Calculated properties

- beta-Si3N4 (#176), Si-site Ti, charge -1, spin 1/2, about Cs symmetry, nucleus: Si with 4 N at 1.68 to 1.76 Å, 3.0 Å from the atom with the most spin, mean of 2 alike: DD-PBE0 on HSE06 geometries Voronoi spin population of the atom 0.013 electrons
- diamond cubic Si (#227), Ta interstitial defect, charge +1, spin 1, about C3v symmetry, nucleus: Ta with 10 Si at 2.44 to 2.81 Å, part of the defect and with the most spin: r2SCAN on HSE06 geometries (remark: the ground state is unsure; sensitive to the k-mesh) Voronoi spin population of the atom 0.642 electrons
- 4H-SiC, C-site B adjacent to C-site B, 4H polytype, charge -1, spin 1/2, on the quasi-cubic site of C and the quasi-cubic site of C, about Cs symmetry, nucleus: Si with 3 C at 1.89 to 1.90 Å and 1 B at 1.92 Å, 1.92 Å from the atom with the most spin, mean of 2 alike: HSE06 hybrid DFT Voronoi spin population of the atom 0.002 electrons, N_s↑ − N_s↓ in the atom's PAW sphere -0.002 electrons, l = 1 component of the spin population in the atom's PAW sphere -0.003 electrons, d-orbital spin population in the atom's PAW sphere 0.003 electrons
- cassiterite (SnO2), Sn-site Fe, charge +1, spin 3/2, about D2h symmetry, nucleus: Sn with 6 O at 2.04 to 2.12 Å, 3.17 Å from the atom with the most spin, mean of 2 alike: PBEsol on HSE06 geometries (remark: the ground state is unsure) Voronoi spin population of the atom 0.009 electrons
- alpha-quartz SiO2 (#154), Si-site Re, charge -1, spin 2, about C2 symmetry, nucleus: Si with 4 O at 1.57 to 1.63 Å, 3.31 Å from the atom with the most spin, mean of 2 alike: PBEsol on HSE06 geometries (remark: the ground state is unsure) Voronoi spin population of the atom 0.019 electrons
- baddeleyite-type HfO2, hafnium–oxygen divacancy, charge -1, spin 1/2, on the O site with 3 Hf at a mean 2.08 Å, about C1 symmetry, nucleus: Hf with 7 O at 2.05 to 2.23 Å, 2.19 Å from the atom with the most spin: DD-PBE0 on HSE06 geometries (remark: this charge is never the stable one) Voronoi spin population of the atom -0.011 electrons
- zinc blende SiGe (#216), Ge-site B adjacent to a Si vacancy, an ordered alloy, charge -1, spin 1, about C3v symmetry, nucleus: Si with 4 Ge at 2.40 to 2.41 Å, 6.17 Å from the atom with the most spin, mean of 3 alike: DD-PBE0 on HSE06 geometries (remark: the ground state is unsure) Voronoi spin population of the atom 0.012 electrons
- monoclinic InGaZnO4 (#10), O-site F adjacent to Zn-site Li, Ga and Zn ordered in rows, charge +1, spin 1/2, on the O site with 3 In and 1 Zn at a mean 2.12 Å, about Cs symmetry, nucleus: In with 6 O at 2.14 to 2.24 Å, 4.58 Å from the atom with the most spin, mean of 2 alike: r2SCAN on HSE06 geometries Voronoi spin population of the atom 0.000 electrons
- zinc blende GaP (#216), P vacancy, charge +2, spin 1/2, about C3v symmetry, nucleus: P with 4 Ga at 2.31 to 2.39 Å, 2.31 Å from the atom with the most spin, mean of 3 alike: PBEsol on HSE06 geometries (remark: this charge is never the stable one) Voronoi spin population of the atom 0.016 electrons
- rutile TiO2 (#136), Ti-site Fe, charge +2, spin 2, about Cs symmetry, nucleus: Ti with 6 O at 1.86 to 2.08 Å, 2.98 Å from the atom with the most spin: r2SCAN on HSE06 geometries Voronoi spin population of the atom -0.004 electrons
- cubic C (#227), nitrogen–vacancy centre, charge -2, spin 1/2, about Cs symmetry, nucleus: C with 4 C at 1.51 to 1.56 Å, 1.51 Å from the atom with the most spin, mean of 2 alike: r2SCAN on HSE06 geometries Voronoi spin population of the atom 0.004 electrons
- theta-Al2O3, O-site F, charge 0, spin 1/2, on the O site with 3 Al at a mean 1.79 Å, about Cs symmetry, nucleus: Al with 6 O at 1.84 to 2.01 Å, 3.23 Å from the atom with the most spin, mean of 2 alike: PBEsol on HSE06 geometries (remark: this charge is never the stable one) Voronoi spin population of the atom 0.007 electrons
- monoclinic ZrO2, Zr-site Fe, charge -1, spin 5/2, about C1 symmetry, nucleus: Zr with 7 O at 2.03 to 2.31 Å, 3.83 Å from the atom with the most spin: HSE06 hybrid DFT Voronoi spin population of the atom 0.010 electrons, N_s↑ − N_s↓ in the atom's PAW sphere 0.003 electrons, l = 1 component of the spin population in the atom's PAW sphere 0.001 electrons, d-orbital spin population in the atom's PAW sphere 0.007 electrons
- hexagonal La2O3 (P-3m1), N on O's site, charge 0, spin 1/2, on the O site with 6 La at a mean 2.73 Å, about D3d symmetry, nucleus: La with 6 O at 2.35 to 2.73 Å and 1 N at 2.76 Å, 2.76 Å from the atom with the most spin, mean of 6 alike: PBEsol on HSE06 geometries Voronoi spin population of the atom 0.007 electrons
- wurtzite AlN (P63mc), O on N's site next to a vacancy of N, charge -1, spin 1/2, about Cs symmetry, nucleus: Al with 4 N at 1.86 to 1.90 Å, 5.2 Å from the atom with the most spin, mean of 2 alike: r2SCAN on HSE06 geometries Voronoi spin population of the atom 0.010 electrons
- zinc blende GaAs, As vacancy adjacent to a H interstitial defect, charge -1, spin 1/2, about C1 symmetry, nucleus: Ga with 3 As at 2.48 to 2.50 Å and 1 H at 2.56 Å, with the most spin: PBEsol on HSE06 geometries (remark: this charge is never the stable one) Voronoi spin population of the atom 0.281 electrons